DFT results

ZrTi2Pd (P4/mmm) was studied in PET-OMAD-S (machine-learned potential), where its ΔH_f equals -0.3 eV/atom.